DFT results

LDA+U predicts that the (010) surface of SrAgCrTe3 (space group P21/m) (8.4 Å film) has a largest spin moment on one atom of 3.580 μB.

HSE06+D3(BJ) gives V3SnSe8 (space group P-3m1) a largest spin moment on one atom of 1.562 μB.

DFT-HSE06 gives the (100) surface of LiCe2O3H (space group Immm) (6.9 Å film) a largest spin moment on one atom of 0.864 μB.

PBEsol+SOC gives KH3Cu2Se2O10 (space group C2/m) a largest spin moment on one atom of 0.629 μB and a largest orbital moment on one atom, in size of 0.075 μB.

DFT-r2SCAN gives a (10-10)-oriented film of LiTl<sub>2</sub>TiCl<sub>6</sub> (approximately 12 Å thick, indexed in the ordered unit cell, with F on the outermost Cl sites) (remark: doubtful: the result may have an error that comes from the set-up or the analysis) a largest spin moment on one atom of 0.708 μB.

mBEEF predicts that Mo<sub>3</sub>VSe<sub>4</sub>Te<sub>4</sub> (space group P3m1) has a largest spin moment on one atom of 1.282 μB.

DFT-PBEsol predicts that Re on the Sc site (ReSc) in thortveitite (scandium disilicate) (on 1 of 8 sublattice sites) (remark: doubtful: two programs disagree under PBEsol) has a largest spin moment on one atom of 1.191 μB.

DFT-r2SCAN predicts that perovskite potassium nickel trifluoride (space group Pm-3m) has a largest spin moment on one atom of 1.702 μB. Measurements on it find an ordered moment of 2.2 μB (cubic, for Ni, 4.2 K).

BLYP gives MnZnGa4O8 (space group F-43m) a largest spin moment on one atom of 4.460 μB.

DFT-PBEsol predicts that BaVF<sub>6</sub> (space group R-3) has a largest spin moment on one atom of 0.940 μB.

HSE03 gives a two-dimensional (2D) nanosheet of MgMoF<sub>6</sub> (space group C2/m) (1 ML) a largest spin moment on one atom of 1.273 μB.

r2SCAN+D3(BJ) gives neutral interstitial H (H<sub>i</sub>) in beryllium selenide (BeSe) (space group P4/nmm) (64-atom simulation cell) (remark: doubtful) a largest spin moment on one atom of 0.650 μB.

HISS predicts that the (001) surface plane of Fe<sub>2</sub>Pd<sub>5</sub> (space group C2/c) (10.5 Å slab) (remark: doubtful: the result may have an error that comes from the set-up or the analysis) has a largest spin moment on one atom of 3.596 μB.

HSEsol predicts that the (110) surface plane of Mg<sub>2</sub>Cr<sub>2</sub>O<sub>7</sub> (space group C2/m) (14.8 Å slab) has a largest spin moment on one atom of 1.602 μB.

DFT-r2SCAN predicts that BaCuCrTe3 (space group P21/m) has a largest spin moment on one atom of 3.362 μB.

HISS predicts that Ca<sub>2</sub>ScMoO<sub>6</sub> (space group C2/m) has a largest spin moment on one atom of 0.623 μB.

LDA+U gives the (10-11) surface plane of MgMn<sub>2</sub>F<sub>6</sub> (space group R-3) (9.2 Å slab) a largest spin moment on one atom of 4.552 μB.

DFT-HSE06 gives Zn2Cr3AlSe8 (space group R-3m) a largest spin moment on one atom of 3.136 μB.

DFT-HSE06 predicts that edgarite (Nb3FeS6) (space group P6322) (remark: doubtful: the cells may be in different spin or electronic states, so their differences needn't come from the stated change) has a largest spin moment on one atom of 3.686 μB. Experiment gives it an ordered moment of 3.8 μB (for Fe, 4.2 K).

DFT-HSE06 gives HfTiV<sub>2</sub>O<sub>8</sub> (space group Imm2) a largest spin moment on one atom of 1.417 μB.

DFT-PBEsol gives MnCu2TeO6 (space group R3) (remark: doubtful) a largest spin moment on one atom of 2.379 μB.

DFT-PBEsol gives TlCoBiCl<sub>6</sub> (space group P312) a largest spin moment on one atom of 2.480 μB.

DFT-r2SCAN gives KAgReCl<sub>6</sub> (space group P312) a largest spin moment on one atom of 2.466 μB.

DFT-HSE06 predicts that the (010) surface plane of SrMn<sub>2</sub>F<sub>6</sub> (space group C2/m) (6.1 Å slab) (remark: not the ground state) has a largest spin moment on one atom of 4.465 μB.